Simulation summary

CdAlNpO6 (space group P-31c) by r²SCAN -> nearest neighbours (Al–O) 1.91 Å, nearest neighbours (Np–O) 2.02 Å, nearest neighbours (Cd–O) 2.32 Å
Ca3Pd3Zn (space group Cmcm) by r²SCAN -> nearest neighbours (Pd–Zn) 2.56 Å, nearest neighbours (Pd–Pd) 2.72 Å, nearest neighbours (Ca–Pd) 2.98 Å
Y2Sc4C3Bi3 (space group C2/c) by r²SCAN -> nearest neighbours (Sc–C) 2.30 Å, nearest neighbours (Y–C) 2.47 Å, nearest neighbours (Sc–Bi) 3.20 Å
TlHfTaO6 (space group P4_2nm) by r²SCAN -> nearest neighbours (Ta–O) 1.98 Å, nearest neighbours (Hf–O) 2.07 Å, nearest neighbours (Tl–O) 2.20 Å
Y2Ru2Zn15 (space group R-3m) by r²SCAN -> nearest neighbours (Zn–Zn) 2.51 Å, nearest neighbours (Ru–Ru) 2.55 Å, nearest neighbours (Y–Ru) 2.99 Å
Ti6MoIn (space group R-3m) by r²SCAN -> nearest neighbours (Ti–Mo) 2.61 Å, nearest neighbours (Ti–Ti) 2.70 Å, nearest neighbours (Ti–In) 2.92 Å
MnSc2ZrS6 (space group R3) by r²SCAN -> nearest neighbours (Mn–S) 2.52 Å, nearest neighbours (Zr–S) 2.53 Å, nearest neighbours (Sc–S) 2.55 Å
Ca2In9Sn (space group P4/mmm) by r²SCAN -> nearest neighbours (In–In) 3.29 Å, nearest neighbours (In–Sn) 3.32 Å, nearest neighbours (Ca–In) 3.33 Å
La3U2Tc4 (space group C2/m) by r²SCAN -> nearest neighbours (U–Tc) 2.50 Å, nearest neighbours (La–Tc) 3.18 Å
Hf3NiPdAuAl3 (space group P-6) by r²SCAN -> nearest neighbours (Ni–Al) 2.47 Å, nearest neighbours (Au–Al) 2.70 Å, nearest neighbours (Pd–Al) 2.71 Å, nearest neighbours (Hf–Ni) 2.75 Å
SrBi2InO6 (space group R3) by r²SCAN -> nearest neighbours (In–O) 2.17 Å, nearest neighbours (Bi–O) 2.24 Å, nearest neighbours (Sr–O) 2.45 Å
CaMnOSe (space group Cmc2_1) by r²SCAN -> nearest neighbours (Mn–O) 1.95 Å, nearest neighbours (Ca–O) 2.30 Å, nearest neighbours (Mn–Se) 2.58 Å
Ca2MnCrN4 (space group Pmmn) by r²SCAN -> nearest neighbours (Cr–N) 1.74 Å, nearest neighbours (Mn–N) 1.98 Å, nearest neighbours (Ca–N) 2.36 Å
CoHf2N2 (space group I4/mmm) by r²SCAN -> nearest neighbours (Co–N) 1.96 Å, nearest neighbours (Hf–N) 2.24 Å
Ba5Ca (space group P4/mmm) by r²SCAN -> nearest neighbours (Ba–Ca) 4.20 Å, nearest neighbours (Ba–Ba) 4.42 Å
Mg6NiSn (space group P42cm) by r²SCAN -> nearest neighbours (Mg–Ni) 2.53 Å, nearest neighbours (Ni–Sn) 2.64 Å, nearest neighbours (Mg–Sn) 2.89 Å